Si4CSn3 (P-4m2) by r2SCAN → volume 22 Å³ per atom